We ran DFT (LDA) on polar o-ZrO2 with 6.25% of the cations replaced by La and 1.56% of the O sites left vacant as compensation ((001) film, +2% biaxial strain, Zr30La2O63 SQS cell, single domain, axis 1 = long axis, axis 3 ∥ P (fluorite reference)) (remark: not checked against measurements) and found that its elastic constant C11 is 282 GPa, its elastic constant C22 is 341 GPa, its elastic constant C33 is 320 GPa, its elastic constant C23 is 111 GPa, its elastic constant C13 is 92 GPa and its elastic constant C12 is 97 GPa. We ran B2GP-PLYP-D3(BJ)//ωB97X-D3(BJ) on the reaction GeF2Br2(g) → GeF2Br(g) + Br(g) (remark: not checked against measurements) and found that its bond dissociation energy at 0 K is 3.27 eV. We ran r²SCAN+rVV10 on the etch step (*Ge)2(*SiH)GeH + HF(g) → (*Ge)2GeHF + *SiH2 (HF breaking the Ge-Si dimer bond) on Si0.5Ge0.5(100)-(2×1) surface, each dimer atom capped by one H (periodic surface cell, 1.22 nm² in area) (remark: this method missed its lab check on barriers; one random arrangement of the alloy) and found that its activation barrier (from the adsorbed state) is 1.52 eV, its transition-state energy (relative to the separated reactants) is 1.35 eV, its reverse barrier is 1.85 eV and its overall barrier (largest rise from any state to a later one) is 1.52 eV. We ran RPBE on Cl substituting for Al at the Σ5 (310)[001] symmetric tilt grain boundary in IrAl with the CsCl structure (area per solute atom of 0.85 nm²) (remark: not checked against measurements) and found that its Rice-Wang change in the work of separation per solute atom (negative if embrittling) (solute at its most stable site on either fracture surface) is -3.04 eV. When the reaction SiH3CH3(g) → SiH2CH3* + H* (dissociative adsorption) at the two atoms of one dimer (bare Si and bare Si) on Si(001)-(2×1) with all other surface sites capped by Cl (slab model with a 2.36 nm² lateral cell) is calculated with r²SCAN+rVV10, the length of the new Si-Si bond in the product is 2.37 Å and the length of the new H-Si bond in the product is 1.49 Å. We ran rev-vdW-DF2 on gaseous Bi2I6, the dimer of BiI3 (from the crystal with space group R-3, 2 formula units per primitive cell) and found that its dipole moment is 2.44 D and its lowest harmonic wavenumber is 14 cm-1. When the reaction O-H* + MoCl5 → O-MoCl4* + HCl at a full inhibitor layer of butyl(dimethylamino)dimethylsilane (bound by SiMe2(nBu)(NMe2) + H* → SiC6H15* + C2H7N; 2.7 per nm²) on amorphous Al2O3 with 7.2 OH per nm² (1.11 nm² cell, gas at 10 Pa) is calculated with transition-state theory on rev-vdW-DF2//r²SCAN+rVV10 (remark: not checked against measurements; a higher saddle may lie on the way; from a constrained structure, not a true saddle; one patch of a glass that a learned potential made; the slab has a lower form; with estimated vibrations), the log10 of the rate constant of the reaction from the adsorbed state in s⁻¹ (400 °C) is -13.1. We ran B2GP-PLYP-D3(BJ)//ωB97X-D3(BJ) on gaseous Ga(OAc)2 (name: bis(acetato)gallium) (remark: not checked against measurements) and found that its vertical ionization energy is 8.01 eV, its adiabatic ionization energy is 6.41 eV, its vertical electron affinity is 1.20 eV, its adiabatic electron affinity (the anion is rearranged) is 2.31 eV and its anion vertical detachment energy (the anion is rearranged) is 3.80 eV. We ran rev-vdW-DF2 on the reaction TiCpNCl* → TiNCl* + (Cp)* on N/Ti-terminated TiN(100) (remark: DFT didn't follow the whole path) and found that its Ti-C distance in the transition state (breaking bond) is 3.08 Å, its magnitude of the transition state's imaginary frequency (rigid slab) is 96 cm-1, its net Bader charge on the adsorbate in the transition state is -1.01 e and its zero-point correction to the forward barrier is -0.08 eV. We ran ωB97M-V//ωB97X-D3(BJ) on the breakup of the free diatomic anion TaI⁻ into Ta⁻ and a neutral iodine atom (remark: not checked against measurements; includes a large, rough spin-orbit shift; an atom's spin-orbit lowering may be too small) and found that its dissociation energy at 0 K is 4.32 eV. When the gas-phase reaction SnH3(SH) → SnH2 + H2S is calculated with ωB97M-V//PBE0-D3(BJ) (remark: not checked against measurements), the reaction enthalpy at 298 K is 128.9 kJ/mol, the Gibbs energy of reaction at 298 K and 1 bar is 89 kJ/mol, the Gibbs energy of reaction at 500 K and 1 bar is 62 kJ/mol and the Gibbs energy of reaction at 700 K and 1 bar is 36 kJ/mol. When interstitial O in amorphous InGaZnO4 (cooled at 3 K/ps) (charge 0, as a peroxide ion, with O bonded to Ga at 1.98 Å, In at 2.39 Å, In at 2.48 Å, and O bonded to Zn at 2.09 Å, Zn at 2.12 Å, Ga at 2.13 Å) is calculated with DFT-r2SCAN (remark: a learned potential made the glass), the O-O bond length is 1.486 Å, the highest harmonic wavenumber of the defect's atoms, with the host held is 866 cm-1 and the mean Bader charge of that O is -0.72 e.